Computed values

r2SCAN+rVV10 run on initially bare Si(100), with buckled dimers (p(2×2)), after adsorbing 13.5 H per nm², 1.18 nm² cell (remark: a rebuilt layer, which a real surface needn't reach) finished: ⟨q_Bader⟩ before modification, lifted surface Si bonded to 3 added H = -0.35 e, final mean Bader charge on lifted surface Si with 3 bonds to added H = 2.10 e, Si–Si distance prior to modification, averaged over the intact back bonds of a lifted surface Si that ends up bound to 3 added H = 2.338 Å, average length of the intact Si–Si back bonds after surface modification, for a lifted surface Si bonded to 3 added H = 2.352 Å
r2SCAN+rVV10 run on GaN(10-10) (initially clean) + 4.1 HF(ads) per nm², 0.99 nm² slab cell finished: initial-state mean Bader charge of the surface gallium atoms that go on to bond 1 added F = 1.55 e, mean QTAIM (Bader) atomic charge of surface Ga in the modified surface, 1 added F attached = 1.80 e, ⟨d(Ga–N)⟩ of the intact back bonds before modification for surface Ga bonded to 1 of the added F atoms = 1.867 Å, dbb(Ga–N), mean over intact back bonds, after modification, surface Ga bonded to 1 added F = 1.935 Å
r2SCAN+rVV10 run on MgO(100) (initially clean) + 17.0 HF(ads) per nm², 1.41 nm² slab cell (remark: a rebuilt layer, which a real surface needn't reach) finished: ⟨q_Bader⟩ before modification, lifted surface O bonded to 1 added H = -1.74 e, final mean Bader charge on lifted surface O with 1 bonds to added H = -1.45 e, initial mean length of the O–Mg back bonds that survive modification, for surface O that ends up lifted and bonded to 1 added H = 2.098 Å, average length of the intact O–Mg back bonds after surface modification (lifted surface O bonded to 1 added H) = 2.058 Å
r2SCAN+rVV10 run on Cl adsorbed on clean Mo(110), coverage 1.2 nm⁻², 0.84 nm² slab cell finished: initial-state mean Bader charge of the surface molybdenum atoms that go on to bond 1 added Cl = -0.07 e, mean QTAIM (Bader) atomic charge of surface Mo in the modified surface, 1 added Cl attached = 0.12 e, initial mean bond distance to back-bonded Mo neighbours, intact bonds, for surface Mo that takes up 1 added Cl = 2.695 Å, final mean length of surviving Mo–Mo back bonds at surface Mo coordinated by 1 added Cl = 2.721 Å
r2SCAN+rVV10 run on restructured pre-fluorinated wurtzite ZnO(10-10) carrying F, following adsorption of 4.5 HF nm⁻², 1.34 nm² slab cell (remark: a rebuilt layer, which a real surface needn't reach) finished: initial-state mean Bader charge of the surface oxygen atoms that go on to bond 1 added H = -1.27 e, mean QTAIM (Bader) atomic charge of surface O in the modified surface, 1 added H attached = -1.25 e, ⟨d(O–Zn)⟩ of the intact back bonds before modification for surface O bonded to 1 of the added H atoms = 1.944 Å, dbb(O–Zn), mean over intact back bonds, after modification, surface O bonded to 1 added H = 2.019 Å
r2SCAN+rVV10 run on fluorinated (010) face of β-phase Ga2O3 in a rearranged configuration with both terminal and bridging F atoms, after adsorbing 5.8 molecules of HF per square nanometer, 1.37 nm² slab cell (remark: a rebuilt layer, which a real surface needn't reach) finished: initial-state mean Bader charge of the surface gallium atoms that go on to bond 1 added F = 2.08 e, mean QTAIM (Bader) atomic charge of surface Ga in the modified surface, 1 added F attached = 2.13 e, ⟨d⟩ before modification (intact back bonds to F and O, surface Ga receiving 1 added F) = 1.962 Å, average length of intact back bonds to F and O after modification, for surface Ga bonded to 1 added F = 1.943 Å
r2SCAN+rVV10 run on initially bare AlN(10-10), after adsorbing 2.2 HF per nm², 0.93 nm² cell finished: initial-state mean Bader charge of the surface nitrogen atoms that go on to bond 1 added H = -2.42 e, mean QTAIM (Bader) atomic charge of surface N in the modified surface, 1 added H attached = -2.08 e, ⟨d(N–Al)⟩ of the intact back bonds before modification for surface N bonded to 1 of the added H atoms = 1.804 Å, dbb(N–Al), mean over intact back bonds, after modification, surface N bonded to 1 added H = 1.885 Å
r2SCAN+rVV10 run on hydroxylated m-ZrO2(-111) (4.5 bridging OH/nm²) after adsorption of 1.5 HF/nm², 1.33 nm² slab cell (remark: a rebuilt layer, which a real surface needn't reach) finished: initial-state mean Bader charge of the surface oxygen atoms that go on to bond 1 added H = -1.26 e, mean QTAIM (Bader) atomic charge of surface O in the modified surface, 1 added H attached = -1.23 e, ⟨d(O–Zr)⟩ of the intact back bonds before modification for surface O bonded to 1 of the added H atoms = 2.366 Å, dbb(O–Zr), mean over intact back bonds, after modification, surface O bonded to 1 added H = 2.308 Å
r2SCAN+rVV10 run on initially pristine (10-10) surface of β-Si3N4 in which 4.5 nitrogen atoms per nm² have each been exchanged for 3 F, 1.32 nm² slab cell (remark: a rebuilt layer, which a real surface needn't reach) finished: ⟨q_Bader⟩ before modification, lifted surface Si bonded to 1 added F = 3.20 e, final mean Bader charge on lifted surface Si with 1 bonds to added F = 3.26 e, initial mean length of the Si–N back bonds that survive modification, for surface Si that ends up lifted and bonded to 1 added F = 1.697 Å, average length of the intact Si–N back bonds after surface modification (lifted surface Si bonded to 1 added F) = 1.731 Å
r2SCAN+rVV10 run on diamond(100)(2×1) + 4.0 F/nm², adsorbed on the bare symmetric-dimer surface, 1.01 nm² slab cell (remark: r2SCAN+rVV10's magnetism here may be an artefact) finished: initial-state mean Bader charge of the surface carbon atoms that go on to bond 1 added F = -0.04 e, mean QTAIM (Bader) atomic charge of surface C in the modified surface, 1 added F attached = 0.63 e, initial mean bond distance to back-bonded C neighbours, intact bonds, for surface C that takes up 1 added F = 1.469 Å, final mean length of surviving C–C back bonds at surface C coordinated by 1 added F = 1.558 Å
r2SCAN+rVV10 run on O-modified Cl:Si0.5Ge0.5(100)-(2×1) (13.1 O adsorbed per nm², initially one Cl per dimer atom), 1.23 nm² slab cell (remark: a rebuilt layer, which a real surface needn't reach; one random arrangement of the alloy) finished: ⟨q_Bader⟩ before modification, lifted surface Si bonded to 3 added O = 0.56 e, final mean Bader charge on lifted surface Si with 3 bonds to added O = 3.00 e
r2SCAN+rVV10 run on restructured a-InGaZnO4 with OH groups after adsorption of 6.9 HF molecules per nm², 1.16 nm² slab cell (remark: a rebuilt layer, which a real surface needn't reach; one patch of a glass that a learned potential made) finished: initial-state mean Bader charge of the surface indium atoms that go on to bond 1 added F = 1.93 e, mean QTAIM (Bader) atomic charge of surface In in the modified surface, 1 added F attached = 1.99 e, ⟨d(In–O)⟩ of the intact back bonds before modification for surface In bonded to 1 of the added F atoms = 2.139 Å, dbb(In–O), mean over intact back bonds, after modification, surface In bonded to 1 added F = 2.199 Å
r2SCAN+rVV10 run on restructured a-Ta2O5 with OH groups after adsorption of 3.1 HF molecules per nm², 1.27 nm² slab cell (remark: one patch of a glass that a learned potential made) finished: initial-state mean Bader charge of the surface oxygen atoms that go on to bond 1 added H = -1.19 e, mean QTAIM (Bader) atomic charge of surface O in the modified surface, 1 added H attached = -1.23 e, ⟨d(O–Ta)⟩ of the intact back bonds before modification for surface O bonded to 1 of the added H atoms = 1.948 Å, dbb(O–Ta), mean over intact back bonds, after modification, surface O bonded to 1 added H = 2.108 Å
r2SCAN+rVV10 run on restructured a-Al2O3 with OH groups after adsorption of 0.9 HCl molecules per nm², 1.11 nm² slab cell (remark: a rebuilt layer, which a real surface needn't reach; one patch of a glass that a learned potential made) finished: initial-state mean Bader charge of the surface oxygen atoms that go on to bond 1 added H = -1.71 e, mean QTAIM (Bader) atomic charge of surface O in the modified surface, 1 added H attached = -1.49 e, ⟨d(O–Al)⟩ of the intact back bonds before modification for surface O bonded to 1 of the added H atoms = 1.877 Å, dbb(O–Al), mean over intact back bonds, after modification, surface O bonded to 1 added H = 1.868 Å
r2SCAN+rVV10 run on amorphous HfO2 after Br-for-OH substitution at 1.7 nm⁻², from an initial OH coverage of 6.7 nm⁻², 1.20 nm² slab cell (remark: a rebuilt layer, which a real surface needn't reach; one patch of a glass that a learned potential made) finished: initial-state mean Bader charge of the surface hafnium atoms that go on to bond 1 added Br = 2.71 e, mean QTAIM (Bader) atomic charge of surface Hf in the modified surface, 1 added Br attached = 2.67 e, ⟨d(Hf–O)⟩ of the intact back bonds before modification for surface Hf bonded to 1 of the added Br atoms = 2.123 Å, dbb(Hf–O), mean over intact back bonds, after modification, surface Hf bonded to 1 added Br = 2.170 Å
r2SCAN+rVV10 run on O adsorbed on clean Al(111), coverage 4.8 nm⁻², 0.83 nm² slab cell finished: initial-state mean Bader charge of the surface aluminum atoms that go on to bond 1 added O = 0.01 e, mean QTAIM (Bader) atomic charge of surface Al in the modified surface, 1 added O attached = 0.64 e, initial mean bond distance to back-bonded Al neighbours, intact bonds, for surface Al that takes up 1 added O = 2.833 Å, final mean length of surviving Al–Al back bonds at surface Al coordinated by 1 added O = 2.828 Å